{"compound": "Ti substituting for Ni at the coincidence interface of NiAl(110) with N-terminated wurtzite AlN(000-1)", "system": "one solute atom per 0.93 nm², matched at 8:11 surface cells, rotated by 12.4°, AlN strained by 3.7% and -2.7%", "method": "PBEsol", "remark": "not checked against measurements; an idealized interface, with no sites tried inside the AlN", "segregation energy from a substitutional site in bulk NiAl (negative if bound) (most stable site) [eV]": -2.00}